## Ca2BiSbO6 (R3, no. 146), (10-14)-oriented surface
DFT (r2SCAN) results
remark: may be polar
surface energy γ: 1.11 J m⁻²

## Fe2Rh3Al (P-3m1), (10-10) surface
DFT (r2SCAN) results
surface energy γ: 2.28 J m⁻²

## SnGeSi2 (I-42d), (001) surface
DFT (r2SCAN) results
surface energy γ: 1.10 J m⁻²

## Cu2SiSe3 (Imm2, no. 44), (1 0 0)-oriented surface
DFT (r2SCAN) results
surface energy γ: 0.22 J m⁻²

## Fe2NiSi3 (Cmmm), (100) surface
DFT (r2SCAN) results
surface energy γ: 1.37 J m⁻²

## Zr7Sn15TaMoO48 (P1, no. 1), (0 1 -1)-oriented surface
DFT (r2SCAN) results
surface energy γ: 1.21 J m⁻²

## B2O3-I, (10-11)-oriented surface
DFT (r2SCAN) results
surface energy γ: 0.38 J m⁻²
expt.: B2O3 (phase not stated): mean surface energy = 0.096 J/m² (solid)

## Mg3Mo4N8 (P63/mmc, no. 194), (0001)-oriented surface
DFT (r2SCAN) results
surface energy γ: 2.22 J m⁻²

## LaYI2Cl4 (R32, no. 155), (0001)-oriented surface
DFT (r2SCAN) results
surface energy γ: 0.01 J m⁻²

## InAl3Sb4 (P-43m), (331) surface
r2SCAN+rVV10 results
remark: may be polar
surface energy γ: 0.83 J m⁻²

## CdAl2S4 (I-42m), (101) surface
r2SCAN+rVV10 results
surface energy γ: 0.78 J m⁻²

## CoPt2 (I4/mmm), (101) surface
DFT (r2SCAN) results
surface energy γ: 2.09 J m⁻²

## ordered Mg0.5Cd0.5SiP2 (Pc, no. 7), (2 1 0)-oriented surface
r2SCAN+rVV10 results
surface energy γ: 0.90 J m⁻²

## CaPd6Ag (P4/mmm), (112) surface
DFT (r2SCAN) results
surface energy γ: 1.37 J m⁻²

## Ca9Si4O16(O2) (P21), (001) surface
DFT (r2SCAN) results
surface energy γ: 0.95 J m⁻²

## Y8AuIn7O24 (P-1, no. 2), (1 1 0)-oriented surface
DFT (r2SCAN) results
surface energy γ: 1.22 J m⁻²

## Y2Hf3 (Cmcm), (100) surface
DFT (r2SCAN) results
surface energy γ: 0.71 J m⁻²

## NaLiMgSiTe4 (Pc, no. 7), (1 0 1)-oriented surface
r2SCAN+rVV10 results
surface energy γ: 0.35 J m⁻²

## BaSn2Bi (R-3m, no. 166), (10-14)-oriented surface
r2SCAN+rVV10 results
surface energy γ: 0.52 J m⁻²

## ordered Ga0.5Al1.5Te3 (P1, no. 1), (1 1 -2)-oriented surface
r2SCAN+rVV10 results
surface energy γ: 0.49 J m⁻²

## TaGe2 (P6222, no. 180), (11-21)-oriented surface
DFT (r2SCAN) results
surface energy γ: 1.47 J m⁻²

## La6Zn2O6Te2Se3 (Imm2, no. 44), (0 0 1)-oriented surface, alternative termination
DFT (r2SCAN) results
remark: may be polar
surface energy γ: 1.64 J m⁻²

## Nd3Os4Ge13 (Pm-3n, no. 223), (1 0 0)-oriented surface
DFT (r2SCAN) results
surface energy γ: 1.20 J m⁻²

## Ni2B (Cmce, no. 64), (1 1 1)-oriented surface, spin-paired calculation
DFT (r2SCAN) results
surface energy γ: 2.40 J m⁻²

## CaYGaGeO6 (P21, no. 4), (0 1 2)-oriented surface
r2SCAN+rVV10 results
surface energy γ: 1.68 J m⁻²

## AgAu3Sc4O8 (R-3m, no. 166), (10-14)-oriented surface
DFT (r2SCAN) results
surface energy γ: 1.70 J m⁻²

## CaGeOSe2 (P212121, no. 19), (1 0 3)-oriented surface
r2SCAN+rVV10 results
surface energy γ: 0.59 J m⁻²

## SrNiGa3 (I4mm, no. 107), (1 0 3)-oriented surface, spin-paired calculation
DFT (r2SCAN) results
surface energy γ: 0.99 J m⁻²

## Sc5Pd4Pt5ZnSn4 (Imm2, no. 44), (1 1 0)-oriented surface
DFT (r2SCAN) results
surface energy γ: 1.32 J m⁻²

## Mg34SiTe36 (Pm), (100) surface
r2SCAN+rVV10 results
surface energy γ: 0.48 J m⁻²

## KAgMgSnO4 (P21/c, no. 14), (1 0 1)-oriented surface
r2SCAN+rVV10 results
surface energy γ: 0.87 J m⁻²

## Na3As (P63cm, no. 185), (11-20)-oriented surface
r2SCAN+rVV10 results
surface energy γ: 0.41 J m⁻²